DFT results

Crystal & Space group & System & Functional & Remark & E_surf [J m⁻²] \\
\hline
PdSeS & P21/c & (010) surface, 5.8 Å film & PBE & doubtful: it includes the strain energy of another functional's geometry & 0.3 \\
CuAl2-type Ta2Ni & I4/mcm & (101) surface, 3.8 Å film & LDA & - & 3.0 \\
(11-20)-oriented ZrWN2 surface & P-6m2 & 7.3 Å thick film & PET-OMAD-S (machine-learned potential) & - & 1.1 \\
(001)-oriented Li4PH surface & I4_1/a & 6.0 Å thick film & PET-OMat-S+D3(BJ) (machine-learned potential) & - & 0.9 \\
(111)-oriented Pt3Hg surface & Pm-3m & 6.9 Å thick film & optB88-vdW & - & 1.6 \\
(100)-oriented AuCu2Sn surface & Ama2 & 6.7 Å thick film & PBE & - & 0.8 \\
(110)-oriented Ni2GeSi surface & Pmm2 & 6.9 Å thick film & PBE & - & 0.8 \\
(11-20)-oriented SrBi2O6 surface & P-31m & 5.6 Å thick film & PET-OMat-S (machine-learned potential) & - & 0.8 \\